Simulation summary

With DFT-r2SCAN, we obtain for Cu4NiSi2S7 [P1] (at 300 K) a frequency below which heat is carried (50%) of 37 cm-1 and a frequency below which heat is carried (90%) of 62 cm-1.
Calculations on AuInTe2 [I-42m] (at 300 K) with r²SCAN+rVV10 yield a frequency below which heat is carried (50%) of 21 cm-1 and a frequency below which heat is carried (90%) of 48 cm-1.
With DFT-r2SCAN, we obtain for La2ZnTi2O8 [P-4m2] (at 600 K) a frequency below which heat is carried (50%) of 65 cm-1 and a frequency below which heat is carried (90%) of 347 cm-1.
Calculations on WMoSeS3 [P3m1] (at 300 K) with r²SCAN+rVV10 yield a frequency below which heat is carried (50%) of 96 cm-1 and a frequency below which heat is carried (90%) of 142 cm-1.
Calculations on calcium hydride iodide [P4/nmm] (at 300 K) with r²SCAN+rVV10 yield a frequency below which heat is carried (50%) of 43 cm-1 and a frequency below which heat is carried (90%) of 87 cm-1.
Calculations on Ga2Te3 [I41md] (at 300 K) with r²SCAN+rVV10 yield a frequency below which heat is carried (50%) of 20 cm-1 and a frequency below which heat is carried (90%) of 100 cm-1.
Calculations on ordered Ba1.5Ca0.5Sn [Ibam] (at 300 K) with DFT-r2SCAN yield a frequency below which heat is carried (50%) of 25 cm-1 and a frequency below which heat is carried (90%) of 94 cm-1.
With r²SCAN+U, we obtain for nickel tantalate [P321] (at 300 K) a frequency below which heat is carried (50%) of 54 cm-1 and a frequency below which heat is carried (90%) of 137 cm-1.
Calculations on Rb2Si4O9 [P63/m] (at 600 K) with DFT-r2SCAN yield a frequency below which heat is carried (50%) of 89 cm-1 and a frequency below which heat is carried (90%) of 460 cm-1.
Calculations on lead sulphide [P63mc] (at 300 K) with r²SCAN+rVV10 yield a frequency below which heat is carried (50%) of 44 cm-1 and a frequency below which heat is carried (90%) of 147 cm-1.
With DFT-r2SCAN, we obtain for magnesium dititanate [C2/c] (at 300 K) a frequency below which heat is carried (50%) of 92 cm-1 and a frequency below which heat is carried (90%) of 262 cm-1.
With DFT-r2SCAN, we obtain for CaAs2O6 [P63/mcm] (at 600 K) a frequency below which heat is carried (50%) of 98 cm-1 and a frequency below which heat is carried (90%) of 351 cm-1.
Calculations on CuCd2(PO4)2 [P-1] (at 300 K) with DFT-r2SCAN yield a frequency below which heat is carried (50%) of 46 cm-1 and a frequency below which heat is carried (90%) of 147 cm-1.
With DFT-r2SCAN, we obtain for CuAuF5 [P-1] (at 300 K) a frequency below which heat is carried (50%) of 53 cm-1 and a frequency below which heat is carried (90%) of 247 cm-1.
With r²SCAN+rVV10, we obtain for Ga4SnSb2Se [I-42m] (at 600 K) a frequency below which heat is carried (50%) of 35 cm-1 and a frequency below which heat is carried (90%) of 83 cm-1.
Calculations on TiFeRuSn [F-43m] (at 300 K) with DFT-r2SCAN yield a frequency below which heat is carried (50%) of 92 cm-1 and a frequency below which heat is carried (90%) of 217 cm-1.